First-principles data

r²SCAN predicts that In3P2As in P1, No. 1 has a cell length a of 5.972 Å, a b-axis lattice constant of 7.315 Å and a c-axis lattice parameter of 8.443 Å. GGA-PBEsol gives Fe2Co5Pt in R3m a cell length a of 2.556 Å and a c-axis lattice parameter of 48.51 Å. r²SCAN gives Ta substituting for Ti (14-fold site) in Ti3Ru in P4/mmm (1 in 24) a cell length a of 3.061 Å, a c-axis lattice parameter of 6.739 Å, an avg. dopant–NN distance (14 neighbors) of 2.986 Å and a per-atom volume change ΔV/V_0 of 0.107 %. HSE gives KBa2SbO in C2/m, No. 12 a cell length a of 5.396 Å, a c-axis lattice parameter of 5.275 Å, a mass density of 4.882 g/cm³, an average nearest-neighbor distance ⟨d_NN⟩ of 2.889 Å and an average distance from Sb to its 12 nearest neighbors of 3.787 Å. GGA-PBEsol gives a (100)-oriented film of V3Rh7 (~13 Å slab cut parallel to the {110} planes of the cubic parent structure) a cell length a of 3.765 Å, a b-axis lattice constant of 5.303 Å, an average nearest-neighbor distance ⟨d_NN⟩ of 2.519 Å and a thickness excluding van der Waals radii of 11.77 Å. HSE gives K3NbSe2Te2 in Fmm2 a cell length a of 10.88 Å, a b-axis lattice constant of 12.67 Å and a c-axis lattice parameter of 8.614 Å. r²SCAN gives F substituting for O (site 1 of 2) in Rb4RhO5 in I4 (1 in 15) a cell length a of 8.291 Å, a c-axis lattice parameter of 5.686 Å, an avg. dopant–NN distance of 2.203 Å and a per-atom volume change ΔV/V_0 of -1.216 %. GGA-PBEsol gives a substitutional selenium impurity at the bismuth site in Hf2Ni2GaBi in Fdd2, No. 43 (on 1 of 4 sublattice sites) a cell length a of 8.420 Å, a b-axis lattice constant of 8.430 Å, a c-axis lattice parameter of 11.90 Å, an avg. dopant–NN distance (4 neighbors) of 2.525 Å and a per-atom volume change ΔV/V_0 of -2.135 %. GGA-PBEsol gives H4Mn2P2SO9 in P1, No. 1 (dopants far apart) (remark: not the ground state) a cell length a of 7.018 Å, a b-axis lattice constant of 7.676 Å, a c-axis lattice parameter of 8.132 Å and a shortest S–S distance of 4.086 Å. r²SCAN gives ScNbFeSi2 in C2/m, No. 12 a cell length a of 9.866 Å, a b-axis lattice constant of 3.763 Å, a c-axis lattice parameter of 9.219 Å, a mass density of 5.486 g/cm³, an average nearest-neighbor distance ⟨d_NN⟩ of 2.411 Å and a ∠(a, c) of the conventional cell of 117.9 deg. r²SCAN predicts that Cu2FeSiSe4 in Fmm2 (remark: not the ground state) has a cell length a of 7.864 Å, a b-axis lattice constant of 7.868 Å, a c-axis lattice parameter of 10.89 Å, a mass density of 5.194 g/cm³, an average nearest-neighbor distance ⟨d_NN⟩ of 2.352 Å and an average distance from Fe to its 4 nearest neighbors of 2.462 Å. r2SCAN+rVV10 gives CoSeBr in Pmmn, No. 59 a cell length a of 3.470 Å, a b-axis lattice constant of 4.707 Å and a c-axis lattice parameter of 7.690 Å. r²SCAN gives Hg substituting for In (site 2 of 3) in In7As4Sb3 in R3 (14.3% Hg) a cell length a of 11.76 Å, a c-axis lattice parameter of 10.87 Å, an avg. dopant–NN distance (4 neighbors) of 2.718 Å and a per-atom volume change ΔV/V_0 of -0.552 %. r²SCAN gives VZn2Ga in P4/mmm a cell length a of 3.755 Å, a c-axis lattice parameter of 3.883 Å, a mass density of 7.626 g/cm³, an average nearest-neighbor distance ⟨d_NN⟩ of 2.655 Å and an average distance from Zn to its 12 nearest neighbors of 2.686 Å. r²SCAN gives a substitutional silicon impurity at the antimony site in Pd2InSb in P-6m2, No. 187 (on 1 of 8 sublattice sites) a cell length a of 4.067 Å, a c-axis lattice parameter of 5.562 Å, an avg. dopant–NN distance (6 neighbors) of 2.534 Å and a per-atom volume change ΔV/V_0 of -1.528 %. r²SCAN predicts that YPt2Al in R-3m, No. 166 has a cell length a of 4.328 Å and a c-axis lattice parameter of 14.10 Å. r²SCAN gives a substitutional tin impurity at the titanium site in a sheet of TiZrTaSe6 (on 1 of 4 sublattice sites) a cell length a of 6.386 Å, a thickness excluding van der Waals radii of 3.139 Å, an avg. dopant–NN distance (6 neighbors) of 2.758 Å and a change in the in-plane area per atom of 3.305 %. HSE gives LiRaFeF6 in P312, No. 149 a cell length a of 5.331 Å, a c-axis lattice parameter of 5.697 Å, a mass density of 4.769 g/cm³, an average nearest-neighbor distance ⟨d_NN⟩ of 2.036 Å and a shortest interatomic contact of 1.940 Å. r²SCAN predicts that Y2Sc12In2SiN15 in P-1 has a cell length a of 5.677 Å, a b-axis lattice constant of 8.682 Å and a c-axis lattice parameter of 8.705 Å. r2SCAN+D3(BJ) predicts that MgB2F8 in C2/m, No. 12 has a cell length a of 8.803 Å, a b-axis lattice constant of 5.089 Å, a mass density of 2.637 g/cm³, an average nearest-neighbor distance ⟨d_NN⟩ of 1.443 Å and a ∠(a, c) of the conventional cell of 90.01 deg. r²SCAN predicts that Ba2MgBi2 in C2/c, No. 15 has a cell length a of 10.43 Å, a b-axis lattice constant of 14.61 Å and a c-axis lattice parameter of 7.192 Å. r²SCAN gives a two-dimensional structure of TaMoS2Se2 a cell length a of 11.59 Å, a b-axis lattice constant of 20.05 Å and a thickness excluding van der Waals radii of 3.204 Å. r²SCAN predicts that LaPtNiAl in R3m, No. 160 has a cell length a of 4.263 Å and a c-axis lattice parameter of 15.13 Å. r²SCAN gives a substitutional rhodium impurity at the titanium site in Ti3Ni4 in R-3, No. 148 (on 1 of 12 sublattice sites) a cell length a of 11.17 Å, a c-axis lattice parameter of 5.018 Å, an avg. dopant–NN distance (10 neighbors) of 2.623 Å and a per-atom volume change ΔV/V_0 of -1.010 %.